Simulation summary

According to DFT-r2SCAN, rocksalt AsEr has a 5d-projected local density of states at the Fermi level per eV per erbium atom of 0.085, a 4s-projected local density of states at the Fermi level per eV per arsenic atom of 0.00 and a 4p-projected local density of states at the Fermi level per eV per arsenic atom of 0.073. According to DFT-r2SCAN, MoRh$_9$V$_2$ (R3m, #160) has a number of 3d electrons per vanadium atom in filled states of 3.7, an E$_F$-referenced center of mass of the occupied V 3d partial DOS of -2.41 eV, a number of 4d electrons per molybdenum atom in filled states of 5.1, an E$_F$-referenced center of mass of the occupied Mo 4d partial DOS of -3.40 eV, a number of 4d electrons per rhodium atom in filled states of 8.2 and an E$_F$-referenced center of mass of the occupied Rh 4d partial DOS of -3.31 eV.